Computed values

compound	system	functional	remark	quadrupole coupling C_Q of ⁷¹Ga [MHz]
melt-quenched amorphous InGaZnO4 (quench rate 3 K/ps)	Ga atom (bonded to 4 O; to 5 O without the defect; 3.74 Å from the defect) at an O vacancy holding one H (charge +1; as H on metal; the missing O was bonded to 2 Ga and 2 Zn; nearest metals Zn at 1.6 Å, Zn at 2.2 Å, Ga at 2.3 Å, Ga at 2.6 Å and Ga at 3.5 Å)	HSE06 on r²SCAN geometries	such values missed their lab check; a learned potential made the glass; the sign means little, as η is near 1	-17.1